We ran r2SCAN+rVV10 on the band of the C-C stretch of CH3 bonded to C (mixed with the N-C stretch of CH3 bonded to N; the higher in wavenumber of 2 such; 2 modes per cell) at the reacting site before the step O-H* + (O)2Hf(NEtMe)2* → (O)3Hf(NEtMe)* + HNEtMe (earlier: Hf(NEtMe)4 binds at O-H and loses NEtMe as HNEtMe, then the grafted group loses NEtMe as HNEtMe to another O-H) on SiO2 (amorphous, surface OH: 4.1 nm⁻²) (A_cell = 1.5 nm²) (remark: such values missed their lab check in r2SCAN+rVV10; one small patch, and a learned potential made the glass) and found that its harmonic wavenumber of the band's lowest mode is 1055 cm-1 and its harmonic wavenumber of the band's highest mode is 1072 cm-1.

We ran r2SCAN+rVV10 on the band of the antisymmetric N-C stretch of CH3 bonded to N (3 modes per cell) at the reacting site after the step O-H* + Hf(NMe2)4 → O-Hf(NMe2)3* + HNMe2 on β-Si3N4(0001) with 6.0 OH and 6.0 NH per nm² (1.5 nm² cell) (remark: such values missed their lab check in r2SCAN+rVV10; the product may have lower forms) and found that its harmonic wavenumber of the band's lowest mode is 1173 cm-1, its harmonic wavenumber of the band's highest mode is 1180 cm-1, its harmonic wavenumber (as seen by a field normal to the surface) is 1173 cm-1 and its harmonic wavenumber (as seen by a field parallel to the surface) is 1179 cm-1.

We ran r2SCAN+rVV10 on the band of the antisymmetric N-C stretch of CH3 bonded to N (mixed with the rock of CH3 bonded to N; the higher in wavenumber of 2 such; 4 modes per cell) at the reacting site after the step Hf(NMe2)4 → Hf(NMe2)3* + NMe2* on bare Ru(0001) (1.0 nm² cell) (remark: such values missed their lab check in r2SCAN+rVV10; the product may have lower forms) and found that its harmonic wavenumber of the band's lowest mode is 1131 cm-1 and its harmonic wavenumber of the band's highest mode is 1170 cm-1.

When the band of the symmetric C-H stretch of CH3 bonded to Al (2 modes per cell) at the reacting site before the step O-H* + O-AlMe2* → (O)2AlMe* + CH4 (earlier: AlMe3 monomer binds at O-H and loses Me as CH4) on InGaZnO4 (amorphous, surface OH: 6.9 nm⁻²) (A_cell = 1.2 nm²) is calculated with r2SCAN+rVV10 (remark: such values missed their lab check in r2SCAN+rVV10; one small patch, and a learned potential made the glass; noisy force constants), the harmonic wavenumber of the band's lowest mode is 2975 cm-1, the harmonic wavenumber of the band's highest mode is 2985 cm-1, the harmonic wavenumber (as seen by a field normal to the surface) is 2985 cm-1 and the harmonic wavenumber (as seen by a field parallel to the surface) is 2978 cm-1.

When the band of the antisymmetric deformation of CH3 bonded to N (mixed with the umbrella of CH3 bonded to N; 4 modes per cell) at the reacting site after the step SiMe3(NMe2) → SiMe3* + NMe2* on θ_O = 0.5 ML on W(110), threefold hollow sites, (2×1) (A_cell = 1.1 nm²) is calculated with r2SCAN+rVV10 (remark: such values missed their lab check in r2SCAN+rVV10; the product may have lower forms), the harmonic wavenumber of the band's lowest mode is 1439 cm-1 and the harmonic wavenumber of the band's highest mode is 1486 cm-1.

When the band of the Ir-C stretch of CH2 bonded to C and Ir (2 modes per cell) at the reacting site after the step ZnEt* → Zn* + Et* (earlier: ZnEt2 dissociates at its bond to Et) on Ir(111) with no preadsorbed species (A_cell = 1.0 nm²) is calculated with r2SCAN+rVV10 (remark: such values missed their lab check in r2SCAN+rVV10; noisy force constants; the product may have lower forms), the harmonic wavenumber of the band's lowest mode is 475 cm-1 and the harmonic wavenumber of the band's highest mode is 481 cm-1.